Simulation summary

Sc3BiSb4Se4Te8, two-dimensional crystal by DFT-HSE06 (remark: doubtful: it includes the strain energy of another functional's geometry) -> mixing energy relative to isostructural BiSbSeTe2 and ScSbSeTe2 sheets -8.464 meV atom⁻¹